DFT results

[ωB97M-V/SMD//B3LYP-D4 with no outer waters] [As(C4H3O6)(OH)]- (solvent: water), trigonal pyramidal, singlet, ligand bound by 1 alcohol O and 1 carboxyl O, protonated at alcohol O; ligand, in any protonation state: L-tartrate: intrinsic atomic orbital (IAO) charge of the As atom = 1.42 e, IAO charge on the (2R,3R)-tartrate ligand = -1.96 e, hydroxide ligand IAO charge = -0.46 e, IAO charge on the most positive H = 0.395 e